crystal  symmetry  case  theory  density of states within about 0.2 eV of the Fermi level [states/eV per atom]
orthorhombic Ti$_2$BN  Cmcm, no. 63  -  HSE  0.258
Pd5S2  C2/c  (001) surface, 10.7 Å film  HSEsol  0.259